DFT results

Compound	Symmetry	Method	Longitudinal sound speed in the polycrystalline material [km/s]	Polycrystalline shear wave velocity [km/s]	Debye temperature Θ_D from the average sound velocity [K]
TiOsIrIn	F-43m	PET-OMAD-S (machine-learned potential)	4.942	2.603	348.1
monoclinic Co1 Ni2 Pt6 Zn3	C2/m	PBEsol	4.596	2.320	326.0
tetragonal Ga1 Ni2 Pd1	P4/mmm	PBEsol	5.467	2.753	399.4
monoclinic Hg1 S2 Se2 Zn3	C2	PBEsol	4.198	2.132	253.4